Formula; Case; Functional; Remark; Electric quadrupole coupling constant C_Q of the O-17 nucleus [MHz]
amorphous In-Zn-O with In:Zn = 2:1; "O atom (bonded to 3 In and 1 Zn; 3.75 Å from the defect) at an O vacancy with one H 2.8 Å away (charge -1; as H on metal; the missing O was bonded to 3 In; the metals nearest to the vacant site are In at 1.4 Å, Zn at 2.0 Å, Zn at 2.4 Å, In at 2.5 Å and Zn at 3.2 Å)"; HSE06 on r2SCAN geometries; "such values missed their lab check; a learned potential made the glass; the structure isn't a minimum in HSE06; it may ionize in a larger cell; metals trap two of the electrons, and in HSE06 such forms are almost never as stable as charge +1"; -2.91
amorphous In-Zn-O with In:Zn = 1:3; "O atom (bonded to 4 Zn; 2.99 Å from the defect) at an O vacancy (charge +2; the missing O was bonded to 1 In and 4 Zn; nearest metals Zn at 2.0 Å, Zn at 2.1 Å, Zn at 2.3 Å, In at 2.4 Å and Zn at 3.0 Å)"; LAK on r2SCAN geometries; "such values missed their lab check; a learned potential made the glass; includes a lasting rearrangement of the glass; the sign means little, as η is near 1"; -2.40